{"compound": "Zr4BN3", "space_group": "Pm-3m", "method": "r²SCAN+rVV10", "theoretical density [g/cm³]": 6.91, "energy relative to competing phases [meV atom⁻¹]": 22, "cohesive energy [eV/atom]": 7.30, "Fermi-level density of states [per eV per atom]": 0.30}
{"compound": "CaSn2O5", "space_group": "Cmcm", "method": "derived from HSE06, and from the study of doping limits (r²SCAN, against HSE06's band edges)", "energy span from the hole-doping limit to the electron-doping limit [eV]": 2.37}
{"compound": "BiInO4", "space_group": "P2/c", "method": "HSE06+D3", "average volume per atom [Å3/atom]": 12.7}
{"compound": "TmPd2Si", "space_group": "Pnma", "method": "r²SCAN", "formation energy per atom [eV/atom]": -1.03}
{"compound": "Zr4PdSi", "space_group": "P4/mcc", "method": "r²SCAN", "average volume per atom [Å3/atom]": 19.8}
{"compound": "calcium metagermanate perovskite", "space_group": "Pnma", "system": "Ni in an interstitial position", "method": "r²SCAN, against HSE06's band edges", "E_C − E_D [eV]": 0.65, "depth of the deepest CTL from the closest band edge [eV]": 0.76}
{"compound": "V2Cu", "space_group": "Immm", "method": "r²SCAN", "theoretical density [g/cm³]": 6.95, "energy relative to competing phases [meV atom⁻¹]": 141, "cohesive energy [eV/atom]": 4.27, "Fermi-level density of states [per eV per atom]": 0.69}
{"compound": "zirconium pentatelluride", "space_group": "Cmcm", "method": "r²SCAN+rVV10", "K_0 [GPa]": 25}